First-principles data

Crystal  Space group  Case  Theory  Remark  Result
Ge-Ge bond oxidation of GeH(GeH3)2-GeH3 (germanium cluster model) by H2O2 with HCl in aqueous solution  -  3 further explicit waters, etchant at 1 mol/L, its parts already together, one-step oxidation  ωB97M-V/SMD//B3LYP-D4  this method missed its lab check; probably too high, as this functional overestimates saddles with a long O-O bond  electronic energy of the transition state relative to the separated reactants (2 Ge-O bonds form, Ge-Ge breaks, O-O breaks and H transfer) 99.7 kJ/mol
a-SiO2 with 4.1 surface OH sites per nm²  -  band of the C-H stretch of CH bonded to two C and Ru (5 modes per cell) at the reacting site before the step O-H* + O-Ru(C5H5)* → (O)2Ru* + CpH (earlier: RuCp2 binds at O-H and loses Cp as CpH), 1.5 nm² cell  rev-vdW-DF2  one small patch, and a learned potential made the glass  mean bond length ⟨r⟩ of the stretching bonds 1.090 Å
ZrO2(-111) (monoclinic, clean surface)  -  Cl atom (bonded to Si) of intact adsorbed SiH2Cl2, coverage 0.75 per nm²  r2SCAN ΔSCF on r2SCAN+rVV10 geometries  its lab check passed, but had no case like this; at best metastable, as a reacted form is lower  Cl 2p3/2 core ionization energy (relative to the vacuum level of the surface with no adsorbate, calibrated using one experimental peak) 203.35 eV
zincite (zinc oxide)  -  Pb on the Zn site, charge +1, spin 1/2, about C3v symmetry, nucleus: Zn with 4 O at 1.96 to 2.02 Å, 5.19 Å from the atom with the most spin  HSE06  -  ⁶⁷Zn quadrupolar coupling constant CQ 7.89 MHz; nuclear quadrupole coupling asymmetry η 0.00; spin density integrated over the atom's Voronoi cell 0.001 electrons
HfBr4(a) + H(a) → HfBr3(a) + HBr(a) step on the Si termination of HfSi(210) (axis lengths b < c < a)  -  -  RPBE//rev-vdW-DF2  this method puts whole depositions too far uphill  reaction energy with each species adsorbed separately 1.24 eV
mixed OH- and H-terminated Ge(100)-(2×1), one of each on every dimer, OH all on one side of the dimer row  -  reaction O-H* + SiH2Cl2 → O-SiH2Cl* + HCl (first ligand exchange), 1.28 nm² cell  ωB97M-V//r2SCAN+rVV10 with a CCSD(T) cluster correction  not checked against measurements  pre-reaction adsorption energy, negative when bound -0.54 eV; reaction energy from separated reactants to separated products -0.40 eV; reaction energy from separated reactants to adsorbed products, before desorption -0.83 eV; ΔE_des of the gaseous product 0.43 eV
Ga-Zn-O in the amorphous phase (Ga:Zn at. ratio 1:5)  -  Zn atom (bonded to 3 O; to 4 O without the defect; 1.68 Å from the defect) at an O vacancy (charge 0; the missing O was bonded to 4 Zn; nearest metals Zn at 1.6 Å, Zn at 1.7 Å, Zn at 1.7 Å, Zn at 2.0 Å and Zn at 3.1 Å)  r2SCAN  not checked against measurements; a learned potential made the glass; with the core hole its sign may differ  initial-state chemical shift of the Zn 1s binding energy from its mean in the defect-free film 1.10 eV; change in the atom's initial-state Zn 1s binding energy on introducing the defect 0.96 eV
NiCp2 adsorbed on Ni/Si-terminated NiSi(111) precovered with 7.8 Ni per nm²  -  1.54 nm² cell  rev-vdW-DF2  an adsorbate's ring lies on the surface, and has nearly left its metal  shortest Ni–Si bond length between adsorbate and surface 2.29 Å; shortest Ni(adsorbate)–Ni(surface) bond length 2.47 Å; shortest C–Ni bond length between adsorbate and surface 2.05 Å; longest carbon-carbon bond length in the adsorbate 1.48 Å; longest nickel-carbon bond length in the adsorbate 2.27 Å
gaseous WO2(OtBu)2  -  name: bis(tert-butoxo)dioxotungsten  G0W0@ωB97X-D3(BJ)//ωB97X-D3(BJ)  not checked against measurements  IE of occupied level 19, numbered from the top with degenerate levels merged 16.0 eV; IE of occupied level 20, numbered from the top with degenerate levels merged 16.6 eV; IE of occupied level 21, numbered from the top with degenerate levels merged 19.0 eV; IE of occupied level 22, numbered from the top with degenerate levels merged 22.9 eV; IE of occupied level 23, numbered from the top with degenerate levels merged 25.3 eV; IE of occupied level 24, numbered from the top with degenerate levels merged 27.6 eV
In-Ga-Zn oxide (amorphous, 3:1:1 metal atomic ratio)  -  In atom (bonded to 6 O; 3.98 Å from the defect) at an O vacancy (charge 0; the missing O was bonded to 1 In and 2 Ga; nearest metals In at 1.4 Å, Ga at 1.8 Å, Ga at 2.3 Å, In at 3.5 Å and In at 3.5 Å)  HSE06 on r2SCAN geometries  such values missed their lab check, which had only other elements; a learned potential made the glass; it may ionize in a larger cell  nuclear quadrupole interaction constant C_Q(¹¹⁵In) -176 MHz
GaAlSb2  #115  P on the Al site, an ordered alloy  r2SCAN+rVV10 with HSE06 band edges  -  highest stable charge state 2 e; q_min (lowest stable charge state) 0.00 e
Y on W's site in amorphous Ni55W45  -  mean over sites  r2SCAN  a learned potential made the glass  Y Bader charge 1.50 e; V_Bader(Y) 13.1 Å³; magnetic moment per Y atom 0 Bohr magnetons; distance between Y and the closest atom 2.59 Å
V_O with added S near the a-HfO2/a-In2O3 interface  -  0.6 Å into the amorphous In2O3 from interface 1  HSE06  one site in one model; a lower state of another sort isn't counted; a lower structure may be missing; the passivant doesn't stay bonded at the defect; includes a wider rearrangement of the stack; not checked against measurements  passivation reaction energy with bulk orthorhombic S8 as atom reservoir (exothermic if negative), Fermi level at midgap of amorphous In2O3 -3.40 eV; energy change on passivating with H2S and liberating H2 (negative if exothermic), EF at mid-gap of amorphous In2O3 -2.98 eV
(2×1)-reconstructed Si(100) surface with one Si–NH2 and one Si–H per dimer, all Si–NH2 on the same side of the row  -  surface Si atom (bonded to N and 2 Si, and to O of the adsorbate; 1.6 Å below the adsorbate-free surface's top heavy atom) beside reacted HCOOH (inserted into a surface Si-Si bond), coverage 0.85 per nm²  r2SCAN+rVV10  other products may be lower  Si-N bond distance 1.71 Å; shortest Si-Si bond distance 2.33 Å; max. Si-Si bond distance 2.37 Å; Si–O(ads) bond length 1.67 Å
Sr,Ta-codoped polar orthorhombic HfO2 (Pca2₁) with 6.25% Sr and 12.5% Ta on the cation sites  -  stress-free, one quasi-random Hf26Ta4Sr2O64 cell  r2SCAN+rVV10  -  crystal volume per cation-sublattice site 33.58 Å³; mean polar off-site displacement of the anion sublattice from fluorite 0.261 Å
InGaZnO4 (R3m) with B on 25% of the Zn sites (3.1×10²¹ cm⁻³)  -  crystal with Ga and Zn in separate layers, periodic array of neutral dopants, at the undoped r2SCAN lattice, site symmetry m, no spin-orbit coupling  LAK on r2SCAN geometries  not checked against measurements; the host is distorted throughout the cell; another form is close in energy, and other methods may prefer it  EF − E_CBM 1.868 eV
antipolar Pbca-HfO2 with 6.25% of the host cations replaced by scandium and 1.56% of the oxygen sites left vacant to compensate  -  clamped to the polar phase's (111) plane at -2% biaxial strain, in its own lowest orientation, one quasi-random Hf30Sc2O63 cell  r2SCAN+rVV10  -  CN_eff(Sc) 6.3; average length of bonds to Sc 2.123 Å; CN_eff(Hf) 6.8; average length of bonds to Hf 2.118 Å; CN_eff(O) 3.4; average length of bonds to O 2.117 Å
I-covered Au(100) at a coverage of 3.0 I atoms/nm², starting from the clean surface  -  reaction I(g) → I(surface), 1.34 nm² cell  rev-vdW-DF2//r2SCAN+rVV10  r2SCAN+rVV10 missed its lab check  average ΔE of reaction over the coverage range from zero to the present coverage -2.40 eV
amorphous SiCN:H with a hydrogen content of 21 at.% (simulation cell Si46N32C26H28)  -  reaction Si-H + HCl → Si-Cl + H2 of one molecule with one Si-H bond, mean over 3 typical bonds  r2SCAN on r2SCAN+rVV10 geometries  the same calculation in r2SCAN+rVV10 missed its lab check on reaction energies; the glass is a bond-switching model; this glass's gap and easiest reactions may be those of defects; many such bonds gave no path  E(reacted glass) + E(gas-phase by-product) − E(pristine glass) − E(gas-phase reactant) -0.70 eV
CdF2 (bulk)  Fm-3m  etch reaction CdF2(s) + 2 HCl(g) → CdCl2(g) + 2 HF(g)  RPBE//r2SCAN+rVV10  only r2SCAN+rVV10 has a lab check's verdict  ΔE_rxn per atom removed (overall reaction) -0.01 eV
the reaction SiI2CH3* → CH3* + SiI2* on Mo/Si-terminated tetragonal MoSi2(110)  -  -  harmonic transition-state theory on rev-vdW-DF2  this method missed its lab check on barriers  decadic logarithm of the forward rate coefficient in s⁻¹ at 200 °C -8.5; decadic logarithm of the forward rate coefficient in s⁻¹ at 300 °C -4.8; decadic logarithm of the forward rate coefficient in s⁻¹ at 400 °C -2.2; log10 of the reverse rate coefficient in s⁻¹ per surface site at 300 °C, for unit coverages of the reacting species 2.0
AlN(10-10) with all outermost Al and N atoms singly capped by F and H respectively  -  etch step *NH + HCl(g) → Cl (on 1 Al) + *NH-H (HCl splitting its H-Cl bond), 0.93 nm² cell  r2SCAN+rVV10  -  highest occupied level of the slab relative to the vacuum level before reaction -8.55 eV; lowest unoccupied orbital energy of the initial slab on the absolute vacuum scale -3.28 eV; change in the slab's outward dipole per simulation cell on going from the unreacted surface to the saddle point -0.07 e Å
In-Ga-O in the amorphous phase (In:Ga at. ratio 3:1)  -  In atom (bonded to 5 O; to 6 O without the defect; 2.92 Å from the defect) at two interstitial H from a split H2 (charge 0; as one H on metal and a hydroxyl; the metals nearest to either H are In at 1.9 Å, In at 2.4 Å, Ga at 2.4 Å, In at 2.5 Å and In at 2.9 Å)  HSE06 on r2SCAN geometries  such values missed their lab check, which had only other elements; a learned potential made the glass  nuclear quadrupole interaction constant C_Q(¹¹⁵In) 241 MHz
gaseous Mn(iPr-amd)2  -  name: bis(N,N'-diisopropylacetamidinato)manganese  G0W0@ωB97X-D3(BJ)//ωB97X-D3(BJ)  not checked against measurements  IE of occupied level 37, numbered from the top with degenerate levels merged 26.3 eV; IE of occupied level 38, numbered from the top with degenerate levels merged 28.4 eV